DFT results

Calculations on LaGaI4 (C2/m) with r²SCAN+rVV10 yield a mean Bader charge (La) of 1.86 e, a mean Bader charge (Ga) of 0.56 e and a mean Bader charge (I) of -0.60 e. Calculations on Ca2Ni4InAs3 (P-4m2) with DFT-r2SCAN yield a mean Bader charge (Ca) of 1.40 e, a mean Bader charge (Ni) of -0.22 e, a mean Bader charge (In) of 0.28 e and a mean Bader charge (As) of -0.73 e. Calculations on C10H7NS (P-1) with r²SCAN+rVV10 yield a mean Bader charge (C) of 0.06 e, a mean Bader charge (H) of 0.07 e, a mean Bader charge (N) of -1.30 e and a mean Bader charge (S) of 0.26 e. Calculations on LaYRuCu (F-43m) with DFT-r2SCAN yield a mean Bader charge (La) of 1.18 e, a mean Bader charge (Y) of 1.52 e, a mean Bader charge (Ru) of -1.77 e and a mean Bader charge (Cu) of -0.92 e. With DFT-r2SCAN, we obtain for Mg6InGa3 (P21/m) a mean Bader charge (Mg) of 1.37 e, a mean Bader charge (In) of -2.16 e and a mean Bader charge (Ga) of -2.01 e. Calculations on Ba3Pt8In (R3m) with DFT-r2SCAN yield a mean Bader charge (Ba) of 1.25 e, a mean Bader charge (Pt) of -0.56 e and a mean Bader charge (In) of 0.71 e. With r²SCAN+rVV10, we obtain for KCaScBr6 (P-31c) a mean Bader charge (K) of 0.86 e, a mean Bader charge (Ca) of 1.56 e, a mean Bader charge (Sc) of 1.94 e and a mean Bader charge (Br) of -0.73 e. Calculations on MgHfP2 (R-3m) with DFT-r2SCAN yield a mean Bader charge (Mg) of 1.68 e, a mean Bader charge (Hf) of 1.98 e and a mean Bader charge (P) of -1.83 e. Calculations on Hf2Ni3Al5 (Cmc21) with DFT-r2SCAN yield a mean Bader charge (Hf) of 1.44 e, a mean Bader charge (Ni) of -3.12 e and a mean Bader charge (Al) of 1.30 e. Calculations on Fe5NiSi2 (P-4m2) with DFT-r2SCAN yield a mean Bader charge (Fe) of 0.10 e, a mean Bader charge (Ni) of -0.40 e and a mean Bader charge (Si) of -0.05 e. Calculations on Hf2ZnGe (P21/m) with DFT-r2SCAN yield a mean Bader charge (Hf) of 1.40 e, a mean Bader charge (Zn) of -1.18 e and a mean Bader charge (Ge) of -1.62 e. With r²SCAN+U, we obtain for FeCr2O4 (I41/amd) a mean Bader charge (Fe) of 1.44 e, a mean Bader charge (Cr) of 1.85 e and a mean Bader charge (O) of -1.29 e.